| Crystal | Space group | System | Theory | Remark | Result |
|---|---|---|---|---|---|
| antiperovskite Rb3AuO | Pm-3m | holes | r²SCAN + spin-orbit coupling | The undoped crystal's own electrons and holes change the coefficient by 10 μV/K or more up to 10¹⁹ per cm³ at 300 K, up to 10²⁰ at 600 K and up to 10²¹ at 900 K, and the second set's often at heavier doping and lower temperature too. Those values, of which some even have their sign reversed, hang on the gap, and on giving electrons and holes the same relaxation time. r2SCAN usually makes a gap too narrow. HSE06 gives these bands a gap of 0.94 eV | 900 K Seebeck coefficient when doped to 1e+18 carriers per cubic centimeter -73 μV K⁻¹; 900 K Seebeck coefficient when doped to 1e+19 carriers per cubic centimeter -67 μV K⁻¹; 900 K Seebeck coefficient when doped to 1e+20 carriers per cubic centimeter 6 μV K⁻¹; 900 K Seebeck coefficient when doped to 1e+21 carriers per cubic centimeter 222 μV K⁻¹ |
| MgAg₂GeS₄ | Pmn2₁ | conduction electrons | r²SCAN + spin-orbit coupling | - | maximum PF/τ at 300 K 1.9 ×10¹⁰ W/(m K² s); maximum PF/τ at 600 K 6.9 ×10¹⁰ W/(m K² s); maximum PF/τ at 900 K 16 ×10¹⁰ W/(m K² s) |
| PtS₂ | R3̄m | - | r²SCAN and r²SCAN+rVV10 | - | maximum polar-mode LO frequency ω_LO 332 cm⁻¹ |
| CuYCaSe₃ | Cmcm | positive charge carriers (holes) | HSE06 + spin-orbit coupling | - | maximum PF/τ at 300 K 5.1 ×10¹⁰ W/(m K² s); maximum PF/τ at 600 K 16 ×10¹⁰ W/(m K² s); maximum PF/τ at 900 K 27 ×10¹⁰ W/(m K² s) |
| Ga2TeSe4 | I4/m | - | r²SCAN+rVV10 | - | 1D u_rms(Ga) at 0 K 0.045 Å; 1D u_rms(Te) at 0 K 0.041 Å; 1D u_rms(Se) at 0 K 0.044 Å |
| ordered TiGe₀.₂₅Si₁.₇₅ | P1̄ | - | r2SCAN | - | F_vib including zero-point energy at 50 K 52 meV per atom; F_vib including zero-point energy at 100 K 51 meV per atom; F_vib including zero-point energy at 200 K 42 meV per atom; F_vib including zero-point energy at 298 K 25 meV per atom; F_vib including zero-point energy at 600 K -68 meV per atom; F_vib including zero-point energy at 1000 K -248 meV per atom |
| YAgP2S6 | P-31c | - | r²SCAN+rVV10 | - | 1D u_rms(Ag) at 0 K 0.071 Å; 1D u_rms(Y) at 0 K 0.044 Å; 1D u_rms(P) at 0 K 0.048 Å; 1D u_rms(S) at 0 K 0.057 Å |
| AgCuCdSiS4 | I-4 | holes | HSE06 + spin-orbit coupling | - | maximum PF/τ at 300 K 21 ×10¹⁰ W/(m K² s); maximum PF/τ at 600 K 53 ×10¹⁰ W/(m K² s); maximum PF/τ at 900 K 69 ×10¹⁰ W/(m K² s) |